At the DD-RSH-CAM level, phosphorus replacing lanthanum (P(La)) in bixbyite La2O3 (on the 8a site with 6 O neighbours at a mean 2.45 Å) shows a distance from the P atom to its nearest neighbour, O (charge +2) of 1.52 Å, a displacement of the P atom from the lattice site (charge +2) of 0.88 Å, a distance from the P atom to its nearest neighbour, O (charge 0) of 1.61 Å and a displacement of the P atom from the lattice site (charge 0) of 0.81 Å.